Simulation summary

## CaFeSn3 intermetallic (space group Pm-3n)
DFT-r2SCAN results
ρ: 6.49 g/cm^3
formation energy with respect to competing phases: 145 meV/atom
E_coh per atom: 3.49 eV per atom
DOS at the Fermi level: 0.43 per eV per atom

## C15 LaRu2 (space group Fd-3m)
DFT-r2SCAN results
ΔEf: -0.10 eV per atom

## ordered CdTe0.5Se0.5 (space group P-4m2)
r2SCAN+rVV10 results
K0: 48 GPa

## Mn2IrPtAlSi(100) slab (space group P2_1/m)
DFT-r2SCAN results
WF: 3.95 eV

## Sr2LaMn2FeO9 (space group P-3c1)
r2SCAN+U results
calculated minimum direct energy gap: 2.11 eV

## BaYO(BO3) (space group Pnma)
DFT-HSE06 results
net magnetic moment μ: 0.00 μ_B/atom

## Ba2MnTaO6 (barium manganese tantalum oxide) (space group P4_2/mmc)
DFT-r2SCAN results
K0: 161 GPa

## iron(II) molybdate (space group I4_1md)
DFT-HSE06 results
calculated band gap: 1.61 eV

## zinc monoantimonide (space group P6_3/mmc)
r2SCAN+rVV10 results
net magnetic moment μ: 0.00 μ_B/atom

## RhZrTe4 (rhodium zirconium telluride) (space group Pmn2_1)
r2SCAN+rVV10 results
ΔEf: -0.69 eV per atom

## Sn5C (space group P-3m1)
DFT-r2SCAN results
remark: the magnetic order is undecided
site magnetic moment (max.): 0.19 μ_B
saturation magnetisation μ_0M_s: 0.00 T
absolute value of the spin polarization at EF: 0.00 %
energy of the lowest non-ferromagnetic order relative to the ferromagnetic state: -1 meV per magnetic atom

## CoFe3N4 (cobalt iron nitride) (space group P-43m)
DFT-r2SCAN results
net magnetic moment μ: 0.15 μ_B/atom